Simulation summary

DFT (PBEsol) predicts that ordered Sr1.5Ca0.5NF (R-3m, No. 166) has a lowest zone-center optical phonon frequency (negative if imaginary) of -76.62 cm⁻¹, an orientationally averaged electronic relative permittivity εr,∞ of 4.689 and a static refractive index n(0) averaged over directions of 2.165. AM05 predicts that Zr2TaRu6In3 (Cmmm, No. 65) has an average DOS within approximately ±0.4 eV of the Fermi level of 0.577 states/eV per atom. DFT-LDA predicts that BaPbHf2O6 (Cm) has an effective mass of electrons of 0.56 m_0. SevenNet-l3i5 (machine-learned potential) gives LiPbN (P63mc) an atomic volume of 18 Å³ per atom.